Computed values

- reaction Ru(C2H5)Cp(CO)2* + O* → Ru(cyclo[CCHCHCHCH])(C2H5)(CO)2* + OH* on Ru(0001): RPBE//rev-vdW-DF2 Ea relative to separately adsorbed reactants 1.38 eV
- a Si dangling bond (backed by two N and one O) near the interface of Si4O5N2 on Si(001), 4.1 Å into the amorphous Si4O5N2 from interface 1, total charge 0, reaction: Si-Cl + H2O → Si-OH + HCl: r2SCAN (remark: one path at one site in one model; an end point may not be fully relaxed; the path dips below its start; only H's modes are counted, with one too many at the saddle; not checked against measurements) ZPE correction to the forward barrier (H) -0.040 eV, ZPE correction to the forward barrier (D) -0.028 eV, ZPE correction to the reverse activation energy (H) 0.056 eV, ZPE correction to the reverse activation energy (D) 0.039 eV, zero-point energy correction to the reaction energy, with hydrogen -0.095 eV, zero-point vibrational energy (ZPVE) correction to the energy of reaction, deuterium case -0.067 eV
- quartz (silicon dioxide) [No. 154], N_{O} center, 0 charge state, S = 1/2, symmetry close to C1: r2SCAN on HSE06 geometries N↑ − N↓ summed over all N atoms 0.87 electrons, N↑ − N↓ summed over all O atoms 0.12 electrons, N↑ − N↓ summed over all Si atoms 0.01 electrons
- gas-phase dissociative electron attachment e⁻ + Zr(vinyl)Cl3 → Zr(vinyl)Cl2 + Cl⁻: r2SCAN-D4//ωB97X-D3(BJ) (remark: not checked against measurements) Eth (thermochemical, 0 K) 1.36 eV
- bare Si(100) slab with p(2×2) dimer buckling, Cl atom (bonded to Si of the surface) of the adsorbed product of the step MoO2Cl2 → MoO2Cl* + Cl*, at a coverage of 0.85/nm²: r2SCAN+rVV10 (remark: the product may have lower forms) Cl–Si(surf) bond length 2.07 angstrom, z coordinate relative to the highest non-hydrogen atom of the slab without adsorbate 1.6 angstrom
- hafnium (Hf) [No. 194], γ-line for a rigid shift of 1/3[1̄21̄0] on the (101̄0) plane, 3% out-of-plane compression, with work against the resulting constant stress counted in the energy: PBEsol on r2SCAN geometries (remark: not checked against measurements) unstable SFE with out-of-plane relaxation only 462 mJ/m²
- reaction Mo((CH3)3CN)2(N(CH3)2)(NH3)* → Mo((CH3)3CN)2(N(CH3)2)* + NH3* on Mo/N-terminated β-Mo2N(001): r2SCAN+rVV10//rev-vdW-DF2 (remark: this method puts whole depositions too far uphill; the program warned about an electronic state) ΔrE for separately adsorbed species -0.64 eV
- initially bare c-TaN(100), with 7.8 N per nm² each exchanged for 3 F, cell area 0.77 nm²: rev-vdW-DF2//r2SCAN+rVV10 (remark: a rebuilt layer, which a real surface needn't reach; r2SCAN+rVV10's magnetism here may be an artefact; the slab may be too thin; the starting surface has a lower form) surface work function 5.57 eV, work function change relative to the unmodified surface 2.05 eV
- cobalt (Co) [No. 194], freestanding (0001) thin film (t = 0.79 nm), 4-layer slab: r2SCAN on rescaled PBEsol geometries (remark: a lower magnetic state may have been missed) maximum magnetic moment per atomic site 1.89 μB, min. on-site moment μ_min (negative if antiparallel to μ_max) 1.82 μB, sum of local magnetic moments per 4-atom cell 7.42 μB
- Si_ad on Hf/Si-terminated HfSi(001) (FeB prototype), bulk-truncated surface, most stable termination: r2SCAN + transition-state theory with r2SCAN vibrations (remark: this method missed its lab check on pure metals' adatoms; a lower path may exist; this ideal face wouldn't be stable in equilibrium) log10 of the single-defect diffusivity transverse to [010] in cm² s⁻¹ at 300 °C -17.9
- the gas-phase abstraction SnCl4 + CH3 → SnCl3 + CH3Cl: transition-state theory with Eckart tunneling on PW6B95-D3(BJ)//ωB97X-D3(BJ) log10 of the high-pressure-limit rate constant (cm³ molecule⁻¹ s⁻¹) at 100 °C -16.4, log10 of the high-pressure-limit rate constant (cm³ molecule⁻¹ s⁻¹) at 200 °C -15.6, log10 of the high-pressure-limit rate constant (cm³ molecule⁻¹ s⁻¹) at 300 °C -15.0, log10 of the high-pressure-limit rate constant (cm³ molecule⁻¹ s⁻¹) at 400 °C -14.6
- amorphous InGaZnO4 of low density (5.53 g/cm³), O atom (bonded to 1 In, 1 Ga and 1 Zn at 1.83 to 2.06 Å), defect-free, quenched sample 4: LAK on r2SCAN geometries (remark: such values missed their lab check; a learned potential made the glass) NQCC C_Q for ¹⁷O 5.81 MHz
- clean GaP(110), reaction Zn (adatom) + Ga (top layer) → Zn (top layer) + Ga (adatom) (an adatom's exchange into the top layer), 1.25 nm² cell: rev-vdW-DF2//r2SCAN+rVV10 (remark: not checked against measurements) reaction barrier 1.27 eV, backward barrier from an intermediate 1.35 eV
- reaction TiBr4(g) + 10/3 SiH3CH3(g) → TiSi2(s) + 4/3 SiBr3CH3(g) + 4 H2(g) + 2 CH4(g): optB88-vdW//rev-vdW-DF2 (remark: this method missed its lab check, putting depositions too far uphill) ΔE_elec of reaction -0.43 eV, reaction free energy at 200 °C with each gas at 1 bar -1.71 eV, reaction free energy at 300 °C with each gas at 1 bar -1.96 eV, reaction free energy at 400 °C with each gas at 1 bar -2.22 eV
- amorphous In-Ga-Zn oxide (In:Ga:Zn = 5:1:3), O atom (bonded to 1 In, 1 Ga and 2 Zn at 1.87 to 2.31 Å), defect-free, quenched sample 4: r2SCAN with semicore states (remark: such values missed their lab check; a learned potential made the glass) NQCC C_Q for ¹⁷O 3.73 MHz
- slab model of the monoclinic ZrO₂ (010) surface (P21/c, free-standing, 8 cation layers), nothing adsorbed on either face: HSE06 on r2SCAN+rVV10 geometries (remark: this method missed its lab check; the k-mesh can miss a band edge) depth of the bulk valence band maximum below the average of the two surface vacuum levels 8.81 eV
- a-InGaZnO (In:Ga:Zn = 1:3:2), O atom (neighbours Ga at 1.89 Å (which has 5 O), Ga at 1.92 Å (3 O), Zn at 1.96 Å (4 O), Zn at 2.25 Å (5 O); 3.26 Å from the defect) at an O vacancy holding one H (charge 0; as H on metal; the missing O was bonded to 2 Ga and 1 Zn; nearest metals Ga at 1.7 Å, Ga at 1.8 Å, Zn at 2.0 Å, Ga at 3.5 Å and Zn at 3.6 Å): HSE06 on r2SCAN geometries (remark: not checked against measurements; a learned potential made the glass; this form is never the stable one in HSE06) isotropic hyperfine interaction constant of the ¹⁷O nucleus -38.1 MHz, principal value of A(¹⁷O) with the smallest magnitude -29.0 MHz, ¹⁷O hyperfine tensor eigenvalue of second-largest magnitude -29.2 MHz, ¹⁷O HFC tensor principal value of greatest magnitude -56.2 MHz
- indium(III) phosphide (InP) [No. 216], sheared along [11̄0] on (111), cell otherwise free to relax: r2SCAN (remark: not checked against measurements) engineering shear strain γm corresponding to the stress maximum 31.5 %
- lutetium-doped In₂O₃ (Ia-3) containing 9.5×10²⁰ cm⁻³ of substitutional Lu_In (3.12% of that sublattice), r2SCAN cell dimensions of the dopant-free crystal, periodic neutral dopants on 6-coordinate sites with O ligands, local point group 2, spin-orbit effects excluded: LAK on r2SCAN geometries (remark: not checked against measurements; another form is close in energy, and other methods may prefer it) electron–dopant scattering potential (rms matrix element × cell volume) for states 0.62 Å⁻¹ apart and 1.21 eV from the band edge 44 eV Å³
- the gas-phase dissociation WSCl2 → WSCl + Cl: r2SCAN-D4//ωB97X-D3(BJ) (remark: not checked against measurements; a ground state's spin is unsure) ΔE_diss(0 K) 4.63 eV
- dinickel silicide (Ni₂Si) [No. 62], Niᵢ center: r2SCAN (remark: not checked against measurements) activation volume of migration along the c axis 1.1 Å3, Vineyard prefactor of the jump rate, c-axis hop 1.9 THz, unstable-mode frequency (magnitude) at the saddle point for diffusion along [001] 0.9 THz
- ZrSiO4 [I41/amd], interstitial H, in the lowest form on its migration path: HSE06 (remark: not checked against measurements) defect relaxation volume in charge state +1 at EF = E_VBM 1.9 Å3, relaxation volume at charge +1, Fermi level at the bottom of the conduction band 6.3 Å3
- Al substituting for Hf at the 180° domain wall on (010) in ferroelectric orthorhombic (Pca2_1) HfO₂, tetragonal mode in antiphase across the wall, in-register polar layers (Pbca-like), -1 charge state, defect position (0, 0, 0) in nonpolar parent cell units, one defect every 53 Å² of wall, wall motion via oxygen crossing the cation layer: r2SCAN on r2SCAN+rVV10 geometries (remark: not checked against measurements; uncorrected for its images' field, which can attract the wall) Ea for the wall step through the defect, easier direction 0.702 eV, energy barrier for the DW to step through the point defect, hard direction of motion 0.955 eV, overall energy barrier for the domain wall to pass the defect, easier direction 1.122 eV, largest overall uphill energy for the domain wall to get past the defect, harder of the two directions 1.128 eV
- layered hexagonal (held flat) Al0.67Sc0.33N with Lu on 2.08% of the cation sites, stress-free, one quasi-random Al31Sc16LuN48 cell: LDA (remark: the same calculation in HSE06 missed its lab check) calculated energy gap (counting any defect levels) 1.3 eV
- fluorinated β-Ga₂O₃(010) with 11.6 F/nm², reaction Ga(py)2* + 3 F* → Ga vacancy + GaF3(py)2(g) (py = pyridine) at a top Ga atom (originally bonded to 3 F and 2 O), cell area 1.37 nm²: ωB97M-V//r2SCAN+rVV10 (remark: not checked against measurements; a state may be metastable; crowded by its periodic images; the surface is metastable, as it has a lower form) energy to desorb the etch product 4.45 eV
- Cu(P(CH3)3)Cp adsorbed on Cu(111): RPBE//rev-vdW-DF2 (remark: the same calculation in rev-vdW-DF2 missed its lab check) formation energy (against Cu(P(CH3)3)Cp(g)) 0.31 eV, formation energy referenced to solid Cu and gas-phase CH₄, PH₃ and H₂ 8.90 eV
- Langmuir–Hinshelwood step Al(CH₃CH(CH₂)CH₃)* + H* → Al* + CH₃CH(CH₃)CH₃* on IrAl(110) (Al/Ir termination): harmonic transition-state theory on r2SCAN+rVV10//rev-vdW-DF2 (remark: the same calculation in rev-vdW-DF2 missed its lab check on barriers) log₁₀(k1/s⁻¹), forward step, per site with θ = 1 for each adsorbed reactant, T = 200 °C -7.4, log₁₀(k1/s⁻¹), forward step, per site with θ = 1 for each adsorbed reactant, T = 300 °C -4.0, log₁₀(k1/s⁻¹), forward step, per site with θ = 1 for each adsorbed reactant, T = 400 °C -1.5, log10 kb (s⁻¹ per site, unit coverages) at 300 °C 3.6
- gaseous GeCl3(PMe3), name: trichloro(trimethylphosphine)germanium: ωB97M-V//ωB97X-D3(BJ) (remark: not checked against measurements) adiabatic EA (anion relaxes to weakly associated fragments) 3.30 eV
- gaseous SrO⁺, doublet, cation of: strontium monoxide: ωB97X-D3(BJ) R_Sr–O 2.129 angstrom
- IrO2 [P42/mnm], Ru migration by the vacancy mechanism, on Ir's site, paired with a vacancy of Ir: PBEsol on r2SCAN geometries (remark: the same calculation in r2SCAN missed its lab check; a lower path may be missing) diffusion activation energy at constant vacancy concentration 4.47 eV
- gas-phase ligand exchange SiH3N(CH3)2 + Zn(C2H5)2 → SiH3CH2CH3 + Zn(N(CH3)2)(C2H5): transition-state theory with Eckart tunneling on PW6B95-D3(BJ)//ωB97X-D3(BJ) (remark: not checked against measurements) log10 of the high-pressure-limit rate constant (cm³ molecule⁻¹ s⁻¹) at 100 °C -25.8, log10 of the high-pressure-limit rate constant (cm³ molecule⁻¹ s⁻¹) at 200 °C -23.8, log10 of the high-pressure-limit rate constant (cm³ molecule⁻¹ s⁻¹) at 300 °C -22.5, log10 of the high-pressure-limit rate constant (cm³ molecule⁻¹ s⁻¹) at 400 °C -21.5
- lutetium monosilicide (LuSi) [No. 63], V_Lu-V_Si divacancy: r2SCAN (remark: this method missed its lab check on diffusion in compounds; a lower path may exist) activation energy for migration along [100] 1.92 eV, diffusion activation energy Q along the a axis, defect formation plus migration, stoichiometric composition at 300 °C 5.38 eV, migration energy Em (∥ b) 2.02 eV, b-axis diffusion activation energy, E_f + Em, stoichiometric crystal at 300 °C 5.48 eV